First-principles data

With r2SCAN meta-GGA, we obtain for a neutral Se vacancy (site 1 of 3) in Cd5ZnS3Se3 in R3 (24-atom cell) a mean outward shift of the defect site's first shell of neighbours of -0.479 Å and a largest shift of a host atom of 0.549 Å. With r2SCAN meta-GGA, we obtain for a neutral Cd vacancy (site 2 of 5) in Cd5ZnS4Te2 in P3m1 (36-atom cell) a mean outward shift of the defect site's first shell of neighbours of -0.320 Å and a largest shift of a host atom of 0.370 Å. With r2SCAN meta-GGA, we obtain for a V_Rb⁰ center (7-fold site) in trigonal LuRb3P2O8 in P-3m1 (42-atom cell) a mean outward shift of the defect site's first shell of neighbours of 0.034 Å and a largest shift of a host atom of 0.550 Å. With r2SCAN meta-GGA, we obtain for neutral Al on the Mg site in SrMgInAl$_{2}$ in No. 44 (supercell size: 25 atoms) a mean outward shift of the defect site's first shell of neighbours of -0.020 Å and a largest shift of a host atom of 0.073 Å. Calculations on a neutral Hf-on-Nb antisite in Hf2NbAg in P4/mmm (32-atom cell) with r2SCAN meta-GGA yield a mean outward shift of the defect site's first shell of neighbours of 0.070 Å and a largest shift of a host atom of 0.073 Å. Calculations on a neutral C vacancy (site 1 of 6) in SnSi$_{5}$C$_{6}$ in No. 8 (supercell size: 36 atoms) with r2SCAN meta-GGA yield a mean outward shift of the defect site's first shell of neighbours of -0.019 Å and a largest shift of a host atom of 0.213 Å. With HSE06 hybrid DFT, we obtain for neutral N on the C site in Mn$_{2}$RuC$_{6}$N$_{6}$ in No. 162 (supercell size: 30 atoms) a mean outward shift of the defect site's first shell of neighbours of -0.114 Å and a largest shift of a host atom of 0.381 Å. With r2SCAN meta-GGA, we obtain for a neutral Te vacancy (3-fold site) in Cr4AlTe8 in F-43m (26-atom cell) a mean outward shift of the defect site's first shell of neighbours of 0.121 Å and a largest shift of a host atom of 0.130 Å. With r2SCAN meta-GGA, we obtain for neutral Li on the Pb site (site 1 of 2) in LiFePb$_{2}$O$_{6}$ in No. 146 (supercell size: 40 atoms) (remark: doubtful: the cells may be in different spin or electronic states, so their differences needn't come from the stated change) a mean outward shift of the defect site's first shell of neighbours of 0.081 Å and a largest shift of a host atom of 0.250 Å. Calculations on a neutral Ta-on-W antisite (site 2 of 3) in TaW3S2Se6 in P3m1 (36-atom cell) with r2SCAN+D3(BJ) yield a mean outward shift of the defect site's first shell of neighbours of 0.028 Å and a largest shift of a host atom of 0.039 Å. With r2SCAN meta-GGA, we obtain for neutral Mn on the Ta site in Ta$_{3}$Mn in No. 223 (supercell size: 32 atoms) a mean outward shift of the defect site's first shell of neighbours of -0.037 Å and a largest shift of a host atom of 0.140 Å. With r2SCAN meta-GGA, we obtain for neutral Zn on the Ag site in BaAgZn$_{2}$ in No. 166 (supercell size: 32 atoms) a mean outward shift of the defect site's first shell of neighbours of -0.046 Å and a largest shift of a host atom of 0.046 Å. Calculations on a neutral In vacancy (site 2 of 4) in In$_{2}$GaAs$_{3}$ in No. 6 (supercell size: 24 atoms) with r2SCAN meta-GGA yield a mean outward shift of the defect site's first shell of neighbours of -0.168 Å and a largest shift of a host atom of 0.364 Å. Calculations on a neutral Se vacancy in TiMoSeTe$_{3}$ in No. 2 (supercell size: 24 atoms) with r2SCAN+rVV10 yield a mean outward shift of the defect site's first shell of neighbours of 0.382 Å and a largest shift of a host atom of 0.644 Å. Calculations on a neutral Mn vacancy (site 1 of 2) in Mn$_{2}$Fe$_{9}$Co$_{5}$ in No. 123 (supercell size: 32 atoms) with r2SCAN meta-GGA yield a mean outward shift of the defect site's first shell of neighbours of -0.123 Å and a largest shift of a host atom of 0.123 Å. With r2SCAN meta-GGA, we obtain for a neutral Hf vacancy (next to 5 Ge, 5 Hf and 5 Ti) in Hf5Ti5Ge6 in Amm2 (32-atom cell) a mean outward shift of the defect site's first shell of neighbours of -0.019 Å and a largest shift of a host atom of 0.104 Å.